Simulation summary

Formula; Space group; Theory; Calculated electronic band gap [eV]
HfS2Se; No. 6; r²SCAN+D4; 0.61